Q: What does Boltzmann equation in r2SCAN give for Al4Ca2Si5O18 (Cccm)?
A: The r2SCAN BTE coherent share of κ_lat at room temperature is 11.88 % and the mean fractional phonon linewidth at room temperature from r²SCAN Boltzmann transport calculations is 1.27 %.